DFT results

[LAK ΔSCF on r2SCAN geometries] amorphous InGaZnO₄ cooled from the melt at 270 K/ps, Ga atom (neighbours O at 1.87, 1.90, 1.94 and 2.04 Å; H at 1.70 Å; nearest metal Ga at 3.04 Å; 1.7 Å from the defect) at an O vacancy holding two H (charge 0; as two H on metals; the missing O was bonded to 2 In and 2 Ga; nearest metals Ga at 1.8 Å, In at 2.1 Å, Ga at 2.4 Å, In at 2.5 Å and In at 3.6 Å) (remark: not checked against measurements; a learned potential made the glass): ΔBE(Ga 2p) relative to the Ga mean in the defect-free film = 0.27 eV